SrFe2P2 (strontium iron phosphide) [I4/mmm, no. 139], (001) surface by RPBE => DFT-RPBE adsorption energy E_ads of H 0.24 eV, DFT-RPBE adsorption energy E_ads of N 0.20 eV, RPBE adsorption energy difference E_ads(H) − E_ads(N) 0.04 eV
Ca3NiCu2 [C2/c], (010) surface by RPBE => DFT-RPBE adsorption energy E_ads of H -0.35 eV, DFT-RPBE adsorption energy E_ads of N -0.14 eV, RPBE adsorption energy difference E_ads(H) − E_ads(N) -0.22 eV
CrFeP2 (chromium iron phosphide) [Pmn21, no. 31], (011) surface by RPBE => DFT-RPBE adsorption energy E_ads of H -0.28 eV
Mg-Rh-Zn compound MgRhZn2 [I4/mmm, no. 139], (112) surface by RPBE => DFT-RPBE adsorption energy E_ads of H -0.30 eV, ΔE_CO* (RPBE) -1.60 eV, RPBE adsorption energy of H relative to that of CO 1.30 eV
LaCo2As2 [I4/mmm], (001) surface by RPBE => DFT-RPBE adsorption energy E_ads of H -0.30 eV, DFT-RPBE adsorption energy E_ads of N -0.03 eV, RPBE adsorption energy difference E_ads(H) − E_ads(N) -0.26 eV
Ni-Cu-Zn compound NiCuZn [Cmmm, no. 65], (311) surface by RPBE => DFT-RPBE adsorption energy E_ads of H -0.42 eV
V3WB4 (vanadium tungsten boride) [Amm2, no. 38], (211) surface by RPBE => DFT-RPBE adsorption energy E_ads of H -0.59 eV, ΔE_OH* (RPBE) -0.80 eV, RPBE adsorption energy of H relative to that of OH 0.21 eV
SmCoGe2 (samarium cobalt germanide) [Cmcm, no. 63], (131) surface by RPBE => DFT-RPBE adsorption energy E_ads of H -0.25 eV, DFT-RPBE adsorption energy E_ads of N -0.02 eV, RPBE adsorption energy difference E_ads(H) − E_ads(N) -0.23 eV